Computed values

1. Ba2CuO2F (R-3m): PET-OMAD-S (machine-learned potential) bulk modulus B_0 52 GPa
2. TlPt₂Hf₂Sb (I4̄2d): PET-OMAD-S (machine-learned potential) bulk modulus B_0 145 GPa
3. ordered Lu₂Te₁.₅S₁.₅ (Pm): PBEsol bulk modulus B_0 38 GPa
4. ordered In₀.₂Ga₀.₈As₀.₂Sb₀.₈ (R3m): PBEsol bulk modulus B_0 51 GPa
5. ZnHgMgSe₃ (Cm): PBEsol bulk modulus B_0 54 GPa
6. GaTiB (P6̄m2): HSE06 bulk modulus B_0 171 GPa
7. AgRhCa₂N (P4/mmm): HSE06 bulk modulus B_0 78 GPa
8. ordered InP₀.₂Sb₀.₈ (I4̄): SevenNet-0 (machine-learned potential) bulk modulus B_0 38 GPa
9. Au₂PtBa₃P₃ (R32): PBEsol bulk modulus B_0 73 GPa
10. BiAgSBr₂ (Cmcm): r²SCAN bulk modulus B_0 38 GPa
11. Nb3Mo5 (P4mm): PBEsol bulk modulus B_0 242 GPa
12. SnIn₂ZnP₄ (I4̄2m): PBEsol bulk modulus B_0 70 GPa
13. IrCdRbI₃BrCl₂ (P1): PBEsol bulk modulus B_0 14 GPa
14. CsCO3 (R-3c): HSE06 bulk modulus B_0 12 GPa
15. HgZrTe₂ (R3̄m): PBEsol bulk modulus B_0 28 GPa
16. Nb₂Hf₂CN₃ (P3̄m1): PBEsol bulk modulus B_0 292 GPa
17. Ga₃BP₄ (Cm): r²SCAN bulk modulus B_0 99 GPa
18. Sc2PbSnO6 (R-3): PBEsol bulk modulus B_0 133 GPa
19. GaCuPt₂ (I4/mmm): PBEsol bulk modulus B_0 221 GPa
20. Sc₂SbSe (R3̄m): LDA bulk modulus B_0 86 GPa
21. ordered Ga₀.₅Al₀.₅As (P3m1): PBEsol bulk modulus B_0 71 GPa
22. Ta2MoSi6 (C222): PBEsol bulk modulus B_0 204 GPa
23. Sc3Rh2Zn (P4/mmm): PBEsol bulk modulus B_0 120 GPa
24. ordered GaP₀.₄As₀.₆ (I4̄m2): PBEsol bulk modulus B_0 76 GPa
25. IrLu (P6₃/mmc): PBEsol bulk modulus B_0 127 GPa
26. Y₄BNS₂ (P2/m): PBEsol bulk modulus B_0 108 GPa
27. IrPtCu (P4/nmm): HSE06 bulk modulus B_0 237 GPa
28. In₃BAs₃Sb (Pmm2): PET-MAD-S 1.6 (machine-learned potential) bulk modulus B_0 57 GPa
29. TiWNbC₃ (P3m1): PET-MAD-S 1.6 (machine-learned potential) bulk modulus B_0 198 GPa
30. ordered In₀.₂₅Ga₀.₂₅Al₀.₅N (Amm2): PBEsol bulk modulus B_0 178 GPa
31. VMo7 (P4/mmm): HSE06 bulk modulus B_0 281 GPa
32. Ca₄PAsO (I4mm): PBEsol bulk modulus B_0 62 GPa